Calculated properties

HfCoNiSi3 (R3m), -0.5% biaxial strain in the (0001) plane; SCAN; DOS within ~0.2 eV of E_F: 0.318 states/eV per atom
Ta5Co (C2/m, no. 12); r²SCAN; DOS within ~0.2 eV of E_F: 0.674 states/eV per atom